Simulation summary

* AgMgCsSe₂ in C2/m, #12, neutral Ag antisite on the Mg site, 30-atom simulation cell, with respect to the elemental phases: DFT (PBEsol) E_f 2.92 eV